Simulation summary

When an antiparallel bilayer of GaSe-type AlSe on ZrS$_{2}$ in AbC BaaB stacking (sites lettered from the bottom, anions in capitals, strained to a common lattice) is calculated with rev-vdW-DF2 (remark: not checked against measurements), the electrostatic potential step (vacuum above minus below) is 31.8 mV, the interlayer shear mode of rigid layers is 13.3 cm-1 and the interlayer breathing mode of rigid layers is 33.9 cm-1.

We ran rev-vdW-DF2 on a bilayer of boron phosphide on MoSSe (S-Mo-Se from the bottom) in AbA Ab stacking (sites lettered from the bottom, anions in capitals, strained to a common lattice) (remark: not checked against measurements) and found that its electrostatic potential step (vacuum above minus below) is 866.1 mV.

We ran HSE06-D3(BJ) on r2SCAN+rVV10 geometries on a bilayer of GaSe-type Ga2SSe (S-Ga-Ga-Se from the bottom) in AbbA BccB stacking (sites lettered from the bottom, anions in capitals) (remark: not checked against measurements) and found that its electrostatic potential step (vacuum above minus below) is 412.4 mV.

When a bilayer of GaSe-type GaInS2 (S-Ga-In-S from the bottom) on GaSe in AbbA CbbC stacking (sites lettered from the bottom, anions in capitals, strained to a common lattice) is calculated with rev-vdW-DF2 (remark: not checked against measurements), the electrostatic potential step (vacuum above minus below) is -347.7 mV, the interlayer shear mode of rigid layers is 15.5 cm-1 and the interlayer breathing mode of rigid layers is 25.3 cm-1.

We ran optB86b-vdW on a bilayer of SnSSe (Se-Sn-S from the bottom) on ZrS2 midway between AbC AcB and AbC BaC stacking (sites lettered from the bottom, anions in capitals, strained to a common lattice) (remark: not checked against measurements) and found that its electrostatic potential step (vacuum above minus below) is -252.1 mV.